Q: What does GGA-PBE give for PdPtGe₂ in Pmc2₁, no. 26?
A: The E_f is -0.46 eV atom⁻¹.

Q: What does PBE+D3(BJ) give for MoNbSe₂S₂ in P6̄m2, no. 187 (4 + 4 superlattice)?
A: The N(E) within ~0.4 eV of EF is 0.393 states/eV per atom.